DFT results

Calculations on a neutral V_Ge center in orthorhombic SnGeO4 (Cmmm, No. 65) (Ge-rich regime) with DFT-r2SCAN yield a change in total magnetic moment of 0.0 Bohr magnetons.
With r²SCAN+U, we obtain for a neutral V_O center in perovskite CaMoO3 (under oxygen-rich conditions, 8d position at fractional coordinates 0.21, 0.55, 0.69) a change in total magnetic moment of 0.0 Bohr magnetons.